DFT results

Within PBEsol, monoclinic Nb₆W in C2/m, no. 12 is found to have a cell volume per atom of 17.1 Å^3/atom. trigonal MgHfF₆ in P3̄1c, no. 163 was studied in r²SCAN, where its cell volume per atom equals 13.1 Å^3/atom. Within PET-OMat-S (machine-learned potential), tetragonal Mn₃Pd₃Pt₂Ni₂ in P4mm, no. 99 is found to have a cell volume per atom of 14.1 Å^3/atom. monoclinic Pt₅Ni₄ in C2/m, no. 12 was studied in PBEsol, where its cell volume per atom equals 13.1 Å^3/atom. Within r²SCAN, Y4SiGeSe2 in Cmmm is found to have a cell volume per atom of 24.6 Å^3/atom. Within rVV10, hexagonal RuCo₃ in P6̄m2, no. 187 is found to have a cell volume per atom of 11.9 Å^3/atom. Pd5SnPb in P4/mmm (+1% uniaxial strain along [001]) was studied in PET-MAD-S 1.6 (machine-learned potential), where its cell volume per atom equals 18.0 Å^3/atom. Within r2SCAN+SOC, trigonal CoPtPd₂Si₅ in P3m1, no. 156 ([0001] axis strained uniaxially by -3%) is found to have a cell volume per atom of 15.1 Å^3/atom. orthorhombic AlBiTe in Cmc2₁, no. 36 was studied in PBEsol, where its cell volume per atom equals 32.1 Å^3/atom. Within MACE-MPA-0 (machine-learned potential), tetragonal CoIn₂S₄ in I4̄, no. 82 is found to have a cell volume per atom of 24.6 Å^3/atom. triclinic C₆H₁₄N₂Te₁₀ in P1̄, no. 2 was studied in rVV10, where its cell volume per atom equals 17.9 Å^3/atom. trigonal Sn₄Si₃Ge in P3m1, no. 156 was studied in PBEsol, where its cell volume per atom equals 27.2 Å^3/atom. Within LDA, tetragonal InCrFCl₂ in P4/mmm, no. 123 (parallel spins) is found to have a cell volume per atom of 19.0 Å^3/atom. Within PBEsol, trigonal Ga₅AlN₂Sb₄ in P3m1, no. 156 is found to have a cell volume per atom of 22.7 Å^3/atom. Within r²SCAN, tetragonal NiPd₂Co in I4/mmm, no. 139 (remark: doubtful: it relaxed to a cell whose proportions differ from the given one's by over 8%) is found to have a cell volume per atom of 13.2 Å^3/atom. Within r²SCAN, chalcopyrite CdSnAs₂ in I4̄2d, no. 122 (-0.75% isotropic strain within the (110) plane) is found to have a cell volume per atom of 28.1 Å^3/atom.